Simulation summary

Formula & Symmetry & Case & Theory & Remark & Net spin moment of the cell [μB] & Largest spin moment on one atom [μB] \\
\hline
Al4B4Sb5As3 & #156 & Ge on the As site (next to 4 B), site fraction 1/9 & DFT-PBE & doubtful & 0.226 & 0.023 \\